Computed values

Task: estimate the a test of r2SCAN+U's magnetic order (no splitting calculated) result for Bi<sub>2</sub>CuFeO<sub>6</sub> (No. 146) (remark: not an altermagnet).
Answer: HSE06-calculated average altermagnetic (AM) splitting of opposite-spin bands 0.000 eV

Q: What does a test of r2SCAN's magnetic order (no splitting calculated) give for BaSrYWO<sub>6</sub> (No. 2) (remark: not an altermagnet)?
A: The HSE06-calculated average altermagnetic (AM) splitting of opposite-spin bands is 0.000 eV.

Task: estimate the a test of r2SCAN's magnetic order (no splitting calculated) result for NaYMnWO<sub>6</sub> (No. 4) (remark: not an altermagnet).
Answer: HSE06-calculated average altermagnetic (AM) splitting of opposite-spin bands 0.000 eV

Q: What does a test of r2SCAN+U's magnetic order (no splitting calculated) give for Ni3(PO4)(P2O7) (P21/c) (remark: not an altermagnet)?
A: The HSE06-calculated average altermagnetic (AM) splitting of opposite-spin bands is 0.000 eV.

Task: estimate the a test of r2SCAN+U's magnetic order (no splitting calculated) result for SnMn₂CeO₆ (R3, #146) (remark: not an altermagnet).
Answer: HSE06-calculated average altermagnetic (AM) splitting of opposite-spin bands 0.000 eV

Task: estimate the a test of r2SCAN+rVV10's magnetic order (no splitting calculated) result for K<sub>6</sub>CuSi<sub>2</sub>O<sub>8</sub> (No. 2) (remark: not an altermagnet).
Answer: HSE06-calculated average altermagnetic (AM) splitting of opposite-spin bands 0.000 eV

Task: estimate the a test of r2SCAN+U's magnetic order (no splitting calculated) result for Cr<sub>6</sub>O<sub>11</sub> (No. 2) (remark: not an altermagnet).
Answer: HSE06-calculated average altermagnetic (AM) splitting of opposite-spin bands 0.000 eV

Q: What does a test of r2SCAN's magnetic order (no splitting calculated) give for GdBiO<sub>3</sub> (No. 148) (remark: not an altermagnet)?
A: The HSE06-calculated average altermagnetic (AM) splitting of opposite-spin bands is 0.000 eV.

Q: What does a test of r2SCAN+U's magnetic order (no splitting calculated) give for Ni7(PO4)6 (P-1) (remark: not an altermagnet)?
A: The HSE06-calculated average altermagnetic (AM) splitting of opposite-spin bands is 0.000 eV.

Q: What does a test of r2SCAN's magnetic order (no splitting calculated) give for Sr<sub>2</sub>La<sub>2</sub>Cr<sub>3</sub>MoO<sub>12</sub> (No. 12) (remark: not an altermagnet)?
A: The HSE06-calculated average altermagnetic (AM) splitting of opposite-spin bands is 0.000 eV.

Task: estimate the a test of r2SCAN+U's magnetic order (no splitting calculated) result for V<sub>6</sub>O<sub>13</sub> (No. 12) (remark: not an altermagnet).
Answer: HSE06-calculated average altermagnetic (AM) splitting of opposite-spin bands 0.000 eV

Task: estimate the a test of r2SCAN+U's magnetic order (no splitting calculated) result for CrTi<sub>2</sub>O<sub>5</sub> (No. 2) (remark: not an altermagnet).
Answer: HSE06-calculated average altermagnetic (AM) splitting of opposite-spin bands 0.000 eV